Calculated properties

InGa6As7 (R3m), point defect Va_Ga (q = 0) (site 4 of 6), pure-element reservoirs, 42-atom supercell / PET-OMat-S (machine-learned potential) / defect formation energy: 2.99 eV
AuAs2F12 (P-1), point defect Se_F (site 5 of 6), substitution level 1/24 / OFR2 / density of states within about 0.4 eV of the Fermi energy: 0.147 states/eV per atom
CsCl-type CoSi (Pm-3m), point defect Al_Co, substitution level 1/16 / PBEsol+DMFT / largest screened d-shell local moment in the paramagnetic phase: 0.248 μ_B / largest unscreened (instantaneous) d-shell local moment: 1.319 μ_B
Ti3MoZn2 (Cmmm) / r2SCAN / lattice constant a: 4.402 angstrom / lattice constant b: 13.05 angstrom / unit-cell edge length c: 3.232 angstrom / mass density: 6.623 g/cc / mean nearest-neighbour distance: 2.680 angstrom / average distance between Ti and its 14 nearest neighbours: 2.901 angstrom
LaCrF6 (Fm-3m) / PBEsol+U / ν_VRH: 0.342
(100)-oriented PdPtGe surface (I-4m2), d_slab = 6.0 Å / r2SCAN+SOC (remark: doubtful: it includes the strain energy of another functional's geometry) / surface energy: 1.25 J m⁻²
GeBi4Te7 (P-3m1), Se substituting for Te (site 3 of 4), 14.3% Se / HSE06 / computed largest gap near EF: 0.893 eV / computed E_LUMO − E_HOMO: 0.893 eV; vs experiment: undoped GeBi4Te7 (P-3m1): band gap = 0.21 eV (electrical resistivity)
Sn2SiGeO8 (C2) / PBEsol / bulk modulus B: 8 GPa
NiPtAl (Pnma) / PBEsol / V/N: 12.9 Å3/atom
calcite-type FeBO3, point defect Va_B (q = 0), supercell of 40 atoms / LDA+U / net spin magnetisation per cell: 3 μ_B / largest single-site spin moment (m_max): 4.219 μ_B
(110)-oriented MgNiN surface (P4/mmm), d_slab = 11.0 Å / HSE06 / density of states within about 0.2 eV of the Fermi energy: 0.170 states/eV per atom / near-EF spin polarization: -91.58 %
BaIrSnGe (P4/nmm) / r2SCAN+D3(BJ) / V/N: 26.6 Å3/atom
(010)-oriented Nb5TiC6 surface (C2/m), d_slab = 4.7 Å / HSE06 (remark: doubtful: it includes the strain energy of another functional's geometry) / surface energy: 3.68 J m⁻²
Nb3WSeTe7 (Cm), Sb substituting for Se, 1 in 4 / rMS-RPBEl (remark: doubtful: it includes the strain energy of another functional's geometry) / ΔE_sub: 1.24 eV
ScHfCoZn (P4mm) / HSEsol (remark: doubtful: the cell isn't fully relaxed) / density of states within about 0.4 eV of the Fermi energy: 0.451 states/eV per atom / near-EF spin polarization: 15.60 % / largest single-site spin moment (m_max): 1.713 μ_B
In3GaAl4As8 (Pm), neutral In-on-Al antisite (site 2 of 4), 32-atom cell, from the pure elements / PBEsol / defect formation energy: 0.51 eV
PdPt9Al6 (Cm), close pair / EAM (force field) / pair association energy (negative favors association): -0.018 eV
(001)-oriented CrPdAs surface (Pnma), d_slab = 3.8 Å / PBEsol / magnetic moment per atom: 1.17 μB per atom
LaAgSb (P63/mmc), Bi substituting for Sb, 1 in 12 / r2SCAN / lattice constant a: 4.725 angstrom / unit-cell edge length c: 17.06 angstrom / ⟨d⟩ from the doped site to its 3 NNs: 2.926 angstrom / relative change in mean atomic volume: 0.427 %
ZrSnS4, sheet / optPBE-vdW / electron affinity (EA): 5.44 eV
Fr2RbGaF6 (Fm-3m) / B1WC / computed largest gap near EF: 7.655 eV / computed E_LUMO − E_HOMO: 7.655 eV
(100)-oriented Rh3In surface (Pmmn), d_slab = 6.8 Å / HSE06 (remark: doubtful: it includes the strain energy of another functional's geometry) / surface energy: 1.54 J m⁻²
ordered Na0.8Li0.2I (R-3m) / HSE06 / computed largest gap near EF: 4.720 eV / computed E_LUMO − E_HOMO: 4.720 eV
CaSiN2 (I-42d), point defect Bi_Si, substitution level 1/16 / HSE06 / lattice constant a: 5.230 angstrom / unit-cell edge length c: 7.226 angstrom / ⟨d⟩ from the doped site to its 4 NNs: 2.176 angstrom / relative change in mean atomic volume: 3.172 %
(100)-oriented HfTiNb2Ge2 surface (I4mm), d_slab = 7.6 Å / PET-OMat-S (machine-learned potential) / surface energy: 2.01 J m⁻²
Cu2GeS3 (Imm2), point defect B_Ge, substitution level 1/5 / r2SCAN+SOC (remark: doubtful: it includes the strain energy of another functional's geometry) / ΔE_sub: 0.00 eV
(100)-oriented FeCoPt2 surface (I4/mmm), d_slab = 5.7 Å / EAM (force field) / surface energy: 2.61 J m⁻²
Ta12S23Br (P31m) / rVV10 / density of states within about 0.4 eV of the Fermi energy: 0.569 states/eV per atom
(100)-oriented Mg2AgAlS4 surface (I-42m), d_slab = 14.2 Å / HSE06 / ionization potential (IP): 6.93 eV
ScNiSn, (100) film, thickness ~10 Å, Ge replacing the outermost Sn atoms / HSE06 / density of states within about 0.2 eV of the Fermi energy: 0.372 states/eV per atom
Ta4FeCu (P4/mcc), point defect Cr_Fe, substitution level 1/4 / PBEsol / density of states within about 0.4 eV of the Fermi energy: 1.037 states/eV per atom / near-EF spin polarization: 0.90 % / net spin magnetisation per cell: 2.509 μ_B / largest single-site spin moment (m_max): 0.719 μ_B
TiTaIr2Co4 (Pmm2), point defect Ta_Ir (q = 0) (next to 6 Co, 2 Ir, 2 Ta and 2 Ti), supercell of 32 atoms / PBEsol / average outward displacement of the defect's nearest neighbors: 0.032 angstrom / maximum host-atom displacement: 0.138 angstrom